Task: estimate the ωB97M-V/SMD//B3LYP-D4 result for the wet-etch step in which HF(aq) cleaves the Ga-O bond of Ga(OH)₂(H₂O)-OZn(OH)(H₂O)₂ (a cluster standing in for IGZO, ITO or another oxide of In, Ga, Zn or Sn) (3 further explicit waters, etchant at 1 mol/L, a path on which the metal first binds the new group) (remark: this method missed its lab check; the change with temperature is unreliable; the metal has fewer neighbors than in many solids, so may react far more easily than its film; the metal may hold too few waters; ωB97M-V's barriers on metals are below measured ones; forms with a further bridge, which can be much lower, were left out).
Answer: Gibbs energy barrier at 80 °C (largest rise from the reactants or any minimum reached first) 25.5 kJ/mol and log10 of the Eyring rate per bond in s⁻¹ (80 °C, 1 mol/L of etchant) 9.1

Task: estimate the ωB97M-V/SMD//B3LYP-D4 result for aqueous-phase Si–N bond cleavage by H2O in the silicon nitride model cluster Si(NHSiH₃)(NH₂)₂-NHSiH₃ (3 further explicit waters, in pure water, associative path) (remark: this method missed its lab check; the change with temperature is unreliable; ωB97M-V's Si-N barriers are far below those from measured etch rates).
Answer: Gibbs energy barrier at 80 °C (largest rise from the reactants or any minimum reached first) 90.9 kJ/mol, log10 of the Eyring rate per bond in s⁻¹ (80 °C, in pure water) -0.6, Gibbs energy barrier at 160 °C (largest rise from the reactants or any minimum reached first) 104.8 kJ/mol and log10 of the Eyring rate per bond in s⁻¹ (160 °C, in pure water) 0.3

Task: estimate the ωB97M-V/SMD//B3LYP-D4 result for the aqueous cleavage of the In-Sb bond of InCl2(H2O)-SbH2 (a cluster model of InSb) by HF (3 further explicit waters, etchant at 1 mol/L, a path on which the metal first binds the new group) (remark: this method missed its lab check; the change with temperature is unreliable; the metal has fewer neighbors than in many solids, so may react far more easily than its film; the metal may hold too few waters; ωB97M-V's barriers on metals are below measured ones).
Answer: Gibbs energy barrier at 80 °C (largest rise from the reactants or any minimum reached first) 110.8 kJ/mol and log10 of the Eyring rate per bond in s⁻¹ (80 °C, 1 mol/L of etchant) -3.5

Q: What does ωB97M-V/SMD//B3LYP-D4 give for the aqueous cleavage of the B-O bond of B(OH)2-OSi(OH)3 (a cluster model of borosilicate glass) by water (helped by acetic acid) (3 further explicit waters, etchant at 1 mol/L, associative path) (remark: this method missed its lab check; the change with temperature is unreliable)?
A: The Gibbs energy barrier at 80 °C (largest rise from the reactants or any minimum reached first) is 58.6 kJ/mol and the log10 of the Eyring rate per bond in s⁻¹ (80 °C, 1 mol/L of etchant) is 4.2.

Q: What does ωB97M-V/SMD//B3LYP-D4 give for the wet-chemical oxidation of the Si-Ge bond in native-oxide-capped SiGe (Si(OSiH₃)₂(GeH₃)-GeH₃ cluster) by aqueous H₂O₂ (3 further explicit waters, etchant at 1 mol/L, multistep oxidation) (remark: this method missed its lab check; the change with temperature is unreliable; ωB97M-V's barriers for Ge and SiGe are far above those from measured etch rates)?
A: The Gibbs energy barrier at 80 °C (largest rise from the reactants or any minimum reached first) is 115.4 kJ/mol and the log10 of the Eyring rate per bond in s⁻¹ (80 °C, 1 mol/L of etchant) is -4.2.

Q: What does ωB97M-V/SMD//B3LYP-D4 give for the aqueous cleavage of the Si-O bond of Si(NH2)2(OH)-OSiH3 (a cluster model of silicon oxynitride) by OH⁻ (3 further explicit waters, etchant at 1 mol/L, associative path) (remark: this method missed its lab check; the change with temperature is unreliable)?
A: The Gibbs energy barrier at 80 °C (largest rise from the reactants or any minimum reached first) is 62.9 kJ/mol and the log10 of the Eyring rate per bond in s⁻¹ (80 °C, 1 mol/L of etchant) is 3.6.

Q: What does ωB97M-V/SMD//B3LYP-D4 give for Si–N bond cleavage in the silicon nitride cluster model Si(NHSiH₃)₂F-NHSiH₃ by HF with HCl in aqueous solution (3 further explicit waters, etchant at 1 mol/L, its parts already together, associative path) (remark: this method missed its lab check; the change with temperature is unreliable; ωB97M-V's Si-N barriers are far below those from measured etch rates)?
A: The Gibbs energy barrier at 80 °C (largest rise from the reactants or any minimum reached first) is 45.4 kJ/mol and the log10 of the Eyring rate per bond in s⁻¹ (80 °C, 1 mol/L of preassociated etchant) is 6.2.

Q: What does ωB97M-V/SMD//B3LYP-D4 give for Cl⁻-induced Ti–O bond scission in the TiO₂ model cluster Ti(OH)₃-OTi(OH)₃ in water (3 further explicit waters, etchant at 1 mol/L, a path on which the metal first binds the new group) (remark: this method missed its lab check; the change with temperature is unreliable; the metal has fewer neighbors than in many solids, so may react far more easily than its film; the metal may hold too few waters; ωB97M-V's barriers on metals are below measured ones; forms with a further bridge, which can be much lower, were left out)?
A: The Gibbs energy barrier at 80 °C (largest rise from the reactants or any minimum reached first) is 69.6 kJ/mol and the log10 of the Eyring rate per bond in s⁻¹ (80 °C, 1 mol/L of etchant) is 2.6.

Task: estimate the ωB97M-V/SMD//B3LYP-D4 result for the aqueous cleavage of the Si-Si bond of Si(SiH3)(OH)2-SiH3 (a cluster model of silicon) by HCl (3 further explicit waters, etchant at 1 mol/L, its parts already together, direct path with no adduct) (remark: this method missed its lab check; the change with temperature is unreliable).
Answer: Gibbs energy barrier at 80 °C (largest rise from the reactants or any minimum reached first) 115.5 kJ/mol and log10 of the Eyring rate per bond in s⁻¹ (80 °C, 1 mol/L of preassociated etchant) -4.2

Q: What does ωB97M-V/SMD//B3LYP-D4 give for HF₂⁻ attack on Si(OH)₃-H in water leading to Si–H cleavage (3 further explicit waters, etchant at 1 mol/L, associative path) (remark: this method missed its lab check; the change with temperature is unreliable)?
A: The Gibbs energy barrier at 80 °C (largest rise from the reactants or any minimum reached first) is 66.6 kJ/mol and the log10 of the Eyring rate per bond in s⁻¹ (80 °C, 1 mol/L of etchant) is 3.0.

Task: estimate the ωB97M-V/SMD//B3LYP-D4 result for the aqueous cleavage of the Si-H bond of Si-H on the dimer of a nine-atom cage cut from Si(100) and capped with H (a cluster model of silicon) by HF2⁻ (3 further explicit waters, etchant at 1 mol/L, associative path) (remark: this method missed its lab check; the change with temperature is unreliable).
Answer: Gibbs energy barrier at 80 °C (largest rise from the reactants or any minimum reached first) 120.9 kJ/mol and log10 of the Eyring rate per bond in s⁻¹ (80 °C, 1 mol/L of etchant) -5.0

Q: What does ωB97M-V/SMD//B3LYP-D4 give for the aqueous oxidation of the Si-Si bond of SiH3-SiH3 (a cluster model of silicon) by H2O2 with H3O⁺ (3 further explicit waters, etchant at 1 mol/L, its parts already together, one-step oxidation) (remark: this method missed its lab check; the change with temperature is unreliable)?
A: The Gibbs energy barrier at 80 °C (largest rise from the reactants or any minimum reached first) is 142.6 kJ/mol and the log10 of the Eyring rate per bond in s⁻¹ (80 °C, 1 mol/L of preassociated etchant) is -8.2.

Task: estimate the ωB97M-V/SMD//B3LYP-D4 result for HF₂⁻-induced splitting of SiH(GeH₃)F-GeH₃ (SiGe model cluster) at its Si–Ge bond under aqueous conditions (3 further explicit waters, etchant at 1 mol/L, associative path) (remark: this method missed its lab check; the change with temperature is unreliable; rough, as its top isn't a saddle; B3LYP-D4 and ωB97M-V disagree, so the saddle may be misplaced; ωB97M-V's barriers for Ge and SiGe are far above those from measured etch rates).
Answer: Gibbs energy barrier at 80 °C (largest rise from the reactants or any minimum reached first) 55.9 kJ/mol and log10 of the Eyring rate per bond in s⁻¹ (80 °C, 1 mol/L of etchant) 4.6

Q: What does ωB97M-V/SMD//B3LYP-D4 give for the Si-N cleavage reaction in silicon nitride wet etching by aqueous HF₂⁻ (model cluster Si(NH₂)₃-NHSi(NH₂)₃) (3 further explicit waters, etchant at 1 mol/L, associative path) (remark: this method missed its lab check; the change with temperature is unreliable; probably overstates the barrier, as another protonated group would leave first; ωB97M-V's Si-N barriers are far below those from measured etch rates)?
A: The Gibbs energy barrier at 80 °C (largest rise from the reactants or any minimum reached first) is 56.7 kJ/mol and the log10 of the Eyring rate per bond in s⁻¹ (80 °C, 1 mol/L of etchant) is 4.5.

Task: estimate the ωB97M-V/SMD//B3LYP-D4 result for Si–Ge hydrolysis (cluster: SiH(GeH₃)F-GeH₃, model for: SiGe, reagent and solvent: water) (3 further explicit waters, in pure water, associative path) (remark: this method missed its lab check; the change with temperature is unreliable; ωB97M-V's barriers for Ge and SiGe are far above those from measured etch rates).
Answer: Gibbs energy barrier at 80 °C (largest rise from the reactants or any minimum reached first) 80.7 kJ/mol, log10 of the Eyring rate per bond in s⁻¹ (80 °C, in pure water) 0.9, Gibbs energy barrier at 160 °C (largest rise from the reactants or any minimum reached first) 93.6 kJ/mol and log10 of the Eyring rate per bond in s⁻¹ (160 °C, in pure water) 1.7

Task: estimate the ωB97M-V/SMD//B3LYP-D4 result for the cleavage of the Ga–O bond of the gallium silicate cluster model Ga(OH)₂(H₂O)-OSi(OH)₃ by HF₂⁻ in water (3 further explicit waters, etchant at 1 mol/L, a path on which the metal first binds the new group) (remark: this method missed its lab check; the change with temperature is unreliable; the metal has fewer neighbors than in many solids, so may react far more easily than its film; the metal may hold too few waters; ωB97M-V's barriers on metals are below measured ones; forms with a further bridge, which can be much lower, were left out).
Answer: Gibbs energy barrier at 80 °C (largest rise from the reactants or any minimum reached first) 37.0 kJ/mol and log10 of the Eyring rate per bond in s⁻¹ (80 °C, 1 mol/L of etchant) 7.4